Simulation summary

BEEF-vdW on rev-vdW-DF2 geometries run on bare Cu(111), ordered monolayer of the phosphonic acid C11H26NO3P (R-PO(OH)2 → RPO3H* + ½ H2, R = 11-aminoundecyl), 4.55 molecules per nm², 1 per cell (remark: not checked against measurements) finished: reaction energy per molecule relative to the uncoated surface and gas-phase molecules (negative = favorable) = -1.45 eV, substrate work function before coating = 4.98 eV